PBEsol+D3(BJ) run on orthorhombic Br4Li2Mg (space group Cmmm), magnesium-site gold, site fraction 1/8 finished: total spin moment per cell = 1 μ_B, maximum spin magnetic moment on a single atom = 0.351 μ_B
DFT (LDA) run on hexagonal AlHPRb (space group P6_3mc), phosphorus-site arsenic, site fraction 1/18 (remark: doubtful: it includes the strain energy of another functional's geometry) finished: substitution energy E_sub = 0.11 eV
DFT-r2SCAN run on hexagonal MnMoP2(11-20) slab (space group P6_3/mmc), film thickness 4.8 Å (remark: doubtful) finished: surface energy per unit area = 1.86 J/m^2
DFT-r2SCAN run on orthorhombic MgS4Ta2 (space group Pnnm) finished: cell volume per atom = 17.9 A^3/atom
DFT-HSE06 run on hexagonal C2SeTeZr4(11-20) slab (space group P-6m2), film thickness 5.2 Å finished: calculated energy gap = 0.00 eV
DFT-r2SCAN run on tetragonal Mg3Rh4V(110) slab (space group P4/mmm), film thickness 8.6 Å finished: D(E) averaged from about 0.2 eV below to about 0.2 eV above EF = 0.594 states/eV per atom, degree of spin polarisation around EF = -0.10 %, maximum spin magnetic moment on a single atom = 1.426 μ_B
DFT-PBEsol run on famatinite-type Cu3SbSe4, antimony-site cobalt, site fraction 1/4 finished: D(E) averaged from about 0.4 eV below to about 0.4 eV above EF = 0.472 states/eV per atom, degree of spin polarisation around EF = -0.63 %, total spin moment per cell = 0.909 μ_B, maximum spin magnetic moment on a single atom = 0.927 μ_B
MN12-SX run on rhombohedral N7Sc4Y3 (space group R-3m), neutral vacant scandium site (site 2 of 2), simulation box of 42 atoms (remark: doubtful: the moment doesn't fit the electron count, so bands are partly filled on this k-mesh) finished: calculated HOMO-LUMO energy gap ΔEHL = 0.000 eV, total spin moment per cell = 2.5 μ_B, maximum spin magnetic moment on a single atom = 0.571 μ_B
DFT-r2SCAN run on tetragonal AuPd3Zn4 (space group P4/mmm), gold-site mercury, site fraction 1/4 finished: lattice parameter a = 2.938 Å, unit-cell parameter c = 13.45 Å, mean distance between the dopant and its 12 nearest neighbours = 2.873 Å, volumetric strain based on volume per atom = 0.959 %
RS-DDH run on cubic AlF6Fr2Tl (space group Fm-3m) finished: calculated widest DOS gap near the Fermi level EF = 8.372 eV, calculated HOMO-LUMO energy gap ΔEHL = 8.372 eV
DFT-PBEsol run on tetragonal SbSn4Sr3 (space group I4/mcm), neutral vacant strontium site (11-fold site), relative to the pure elements, supercell of 32 atoms finished: defect formation energy = 3.11 eV
DFT-PBEsol run on Ag5Al (space group Cmmm), (010) surface, 12.1 Å film finished: surface energy per unit area = 1.12 J/m^2
DFT-HSE06 run on BaBi2 (space group I41/amd) finished: B0 = 39 GPa
revTPSS run on monoclinic Pd2SrY (space group Pm) finished: D(E) averaged from about 0.4 eV below to about 0.4 eV above EF = 0.541 states/eV per atom
DFT-PBEsol run on Heusler NbCo2Al (space group Fm-3m), (110) surface, 8.3 Å film finished: work function Φ = 4.53 eV
HISS run on monoclinic AlAsGa3N3 (space group Cm), aluminum-site cadmium (site 1 of 2), site fraction 1/4 finished: D(E) averaged from about 0.4 eV below to about 0.4 eV above EF = 0.041 states/eV per atom
r2SCAN+rVV10 run on triclinic AsNiO2 (space group P1) (remark: not the ground state) finished: maximum spin magnetic moment on a single atom = 1.621 μ_B
N12 run on Ti2GaN (space group P63/mmc), (10-10) surface, 12.9 Å film (remark: doubtful: it includes the strain energy of another functional's geometry) finished: surface energy per unit area = 2.69 J/m^2
DFT-PBEsol run on monoclinic As3K3MgO12Zn2 (space group C2) (remark: doubtful) finished: directionally averaged hole effective mass (harmonic mean) = 6.501 m0
HSE12s run on Pd8Au2Te (space group C2/m), (100) surface, 20.6 Å film finished: D(E) averaged from about 0.2 eV below to about 0.2 eV above EF = 0.422 states/eV per atom
DFT-r2SCAN run on monoclinic ordered Ta1.25Nb0.75C (space group Cm), niobium-site tungsten (site 1 of 3), 11.1% W-doped finished: lattice parameter a = 11.26 Å, b lattice parameter = 3.115 Å, unit-cell parameter c = 10.79 Å, mean distance between the dopant and its 3 nearest neighbours = 2.141 Å, volumetric strain based on volume per atom = -0.553 %
DFT-HSE06 run on tetragonal AgAuLa4Li2O4Se4 (space group I-42m) finished: crystal density = 6.715 g/cm³, mean nearest-neighbor separation = 2.519 Å, lattice parameter a = 5.807 Å, unit-cell parameter c = 18.39 Å, average bond length from Ag to its 8 closest atoms = 2.784 Å, average bond length from Au to its 8 closest atoms = 2.782 Å
optPBE-vdW run on trigonal Pb6STe5(10-10) slab (space group P-3m1), film thickness 3.9 Å finished: E_vac − E_CBM = 4.24 eV
DFT-HSE06 run on tetragonal Au2BaBiIn(100) slab (space group I-4m2), film thickness 9.4 Å finished: calculated energy gap = 0.00 eV